DFT results

[rev-vdW-DF2] Si2H6 adsorbed on CoSi(100) exposing both Co and Si atoms (remark: some starts fell apart, so it may be short-lived): closest Si(ads)–Co(surf) contact = 2.26 Å, shortest bond from adsorbate Si to surface Si = 2.47 Å, closest H(ads)–Co(surf) contact = 1.53 Å, longest Si–H bond in the adsorbed species = 1.78 Å, internal Si-Si bond length of the adsorbate = 2.64 Å
[rev-vdW-DF2] SiH3SiHSiH3 adsorbed on CoSi2(110) exposing both Co and Si atoms (remark: an adsorbate has partly split; some starts fell apart, so it may be short-lived): closest Si(ads)–Co(surf) contact = 2.25 Å, shortest bond from adsorbate Si to surface Si = 2.36 Å, closest H(ads)–Si(surf) contact = 1.77 Å, closest H(ads)–Co(surf) contact = 1.53 Å, longest Si–H bond in the adsorbed species = 1.88 Å, r_max(Si–Si), adsorbate-internal bonds = 2.93 Å
[rev-vdW-DF2] [CH3][N]1[SiH]2[N]([CH3])[C]12[CH3] adsorbed on Co(0001) (remark: some starts fell apart, so it may be short-lived): closest Si(ads)–Co(surf) contact = 2.18 Å, closest H(ads)–Co(surf) contact = 1.57 Å, longest C–N bond in the adsorbed species = 1.44 Å, length of the N–Si bond in the adsorbed state = 1.86 Å, length of the Si–H bond in the adsorbed state = 1.78 Å, length of the Si–C bond in the adsorbed state = 2.32 Å